First-principles data

PBEsol ΔSCF on r²SCAN+rVV10 geometries run on amorphous SiO2 bearing 4.1 OH groups per square nanometer, C atom (in a molecule with no bond to the surface; bonded to 2 H and 2 C; 0.4 Å below the adsorbate-free surface's top heavy atom) of intact adsorbed BuSH, adsorbed at a surface density of 0.69 × 10¹⁴ per cm² (remark: not checked against measurements; one small patch, and a learned potential made the glass; the surface is metastable, as it has a lower form) finished: core-level C 1s binding-energy shift (relative to C bonded to 2 H and 2 C in gaseous BuSH, 1.52 and 1.53 Å from its heavy neighbours) = -0.35 eV